Calculated properties

We ran r2SCAN on r2SCAN+rVV10 geometries on a surface Si atom (bonded to 3 N, and to N of the adsorbate; 0.2 Å below the adsorbate-free surface's top heavy atom; Si-N 1.63 to 1.79 Å, Si-adsorbate N 1.85 Å) beside intact adsorbed Sn(NMe2)4 on adsorbate-free β-Si3N4(0001) (adsorbate coverage of 0.67 per nm²) (remark: the surface is metastable, as it has a lower form) and found that its Bader atomic charge q(Si) in the electronic ground state is 3.04 e and its Bader charge on core-ionised Si, counting the hole's positive charge is 2.94 e. When the B–Cl complex (B_C–Cl_C) in 4H-SiC (4H polytype, charge state 0, first C site: 4 Si neighbours at 1.88–1.90 Å, second C site: 4 Si neighbours at 1.89 Å) is calculated with DFT (r2SCAN), the net atomic charge from Bader analysis for one Si atom 1.4 Å from the center of the defect is 2.48 e, the net atomic charge from Bader analysis for one Si atom 2.3 Å from the center of the defect is 2.70 e, the average net Bader charge of 2 silicon atoms at a distance of 2.5 Å from the defect centre is 2.58 e, the net Bader charge of one silicon atom located 3.3 Å from the center of the defect, for the lower-valued of 2 kinds of site there is 2.58 e, the Bader charge of one Si atom 3.3 Å from the defect center (higher value of the 2 types at that distance) is 2.70 e and the net atomic charge from Bader analysis for one C atom 3.5 Å from the center of the defect is -2.74 e. We ran r2SCAN on r2SCAN+rVV10 geometries on a surface Si atom (bonded to 3 Si, and to N of the adsorbate; 1.9 Å below the adsorbate-free surface's top heavy atom) beside reacted tBuNH2 (bonded to the surface, from which Cl came loose) on Si(100)-(2×1), with one Cl on each dimer atom (coverage 0.85 per nm²) (remark: other products may be lower) and found that its Bader atomic charge q(Si) in the electronic ground state is 0.42 e and its Bader charge on core-ionised Si, counting the hole's positive charge is -0.50 e.